Simulation summary

RbCl (space group Pm-3m) | HSE06@PBE | theoretical lowest direct band-gap energy E_dir 6.528 eV [observed: RbCl (rocksalt, Fm-3m): band gap = 8.2 eV (80 K, direct, Γ15(3/2)-Γ1 interband threshold, optical absorption)]